First-principles data

Compound & Case & Method & Remark & WF shift vs. uncoated substrate [eV] \\
\hline
clean TiN(100) & ordered monolayer of the phosphonic acid C12H11O3P (R-PO(OH)2 → RPO3H* + ½ H2, R = biphenyl-4-yl), molecules packed at 4.48 per nm², 2 to a cell & BEEF-vdW on rev-vdW-DF2 geometries & this kind of calculation missed its lab check; such changes were mostly too negative & 0.13 \\